Computed values

Y2O2(CN2) (yttrium oxycyanamide) [P-3m1, trigonal] was studied in PBE, where its crystallographic density D_x equals 4.19 g cm⁻³, its E_compound − E_competing phases equals -51 meV/atom and its energy of cohesion equals 6.89 eV/atom.
Within r²SCAN+rVV10, Cs3ReO5 [Cmcm, orthorhombic] is found to have a crystallographic density D_x of 5.86 g cm⁻³, an E_compound − E_competing phases of -116 meV/atom and an energy of cohesion of 4.76 eV/atom.
Within r2SCAN, BaIn2Te4 [Cccm, orthorhombic] is found to have a crystallographic density D_x of 5.33 g cm⁻³, an E_compound − E_competing phases of -56 meV/atom and an energy of cohesion of 3.26 eV/atom.
Rb2SnO3 (rubidium stannate) [Cmcm, orthorhombic] was studied in r²SCAN+rVV10, where its crystallographic density D_x equals 4.98 g cm⁻³, its E_compound − E_competing phases equals -42 meV/atom and its energy of cohesion equals 4.10 eV/atom.
Ba2CoO3 [P-1, triclinic] was studied in r²SCAN+U, where its crystallographic density D_x equals 6.06 g cm⁻³.
In experiments on MnAs (P63/mmc), the density is 6.18 g/cm³. α-manganese arsenide [P63/mmc, hexagonal] was studied in PBE, where its crystallographic density D_x equals 6.76 g cm⁻³, its E_compound − E_competing phases equals 36 meV/atom, its energy of cohesion equals 3.65 eV/atom and its total density of states (TDOS) at E_F equals 0.69 per eV per atom.
Within r2SCAN, Fe3Ir [R-3m, rhombohedral] is found to have a crystallographic density D_x of 11.65 g cm⁻³, an energy of cohesion of 5.39 eV/atom and a total density of states (TDOS) at E_F of 0.39 per eV per atom.
Within r²SCAN+rVV10, Cs2IBr5 [P21/m, monoclinic] is found to have a crystallographic density D_x of 4.24 g cm⁻³, an E_compound − E_competing phases of -2 meV/atom and an energy of cohesion of 2.42 eV/atom.
SiHS [I41, tetragonal] was studied in r2SCAN, where its crystallographic density D_x equals 1.50 g cm⁻³, its E_compound − E_competing phases equals 41 meV/atom and its energy of cohesion equals 3.67 eV/atom.
As measured, PbF2 (phase not stated) has a density of 8.24 g/cm³ (298 K) and a cohesive energy of 244.2 kcal/mol, or 3.53 eV per atom. Within r2SCAN, PbF2 [P-62c] is found to have a crystallographic density D_x of 8.49 g cm⁻³, an E_compound − E_competing phases of 5 meV/atom and an energy of cohesion of 4.08 eV/atom.
EuSeO3 [R3c] was studied in r2SCAN, where its crystallographic density D_x equals 5.68 g cm⁻³ and its energy of cohesion equals 4.56 eV/atom.
Within r2SCAN, K2PtAs2 [Pnma, orthorhombic] is found to have a crystallographic density D_x of 4.41 g cm⁻³ and an energy of cohesion of 3.24 eV/atom.